DFT results

At the hybrid DFT (HSE06) level, Ca on La's site next to Hf on Al's site in rhombohedral LaAlO3 (R-3c) shows a binding energy Eb (positive if bound) for (Ca(La)-Hf(Al))⁺¹ formed from Ca(La)⁰ + Hf(Al)⁺¹ of 0.15 eV and a binding energy Eb (positive if bound) for (Ca(La)-Hf(Al))⁰ formed from Ca(La)⁻¹ + Hf(Al)⁺¹ of 0.24 eV.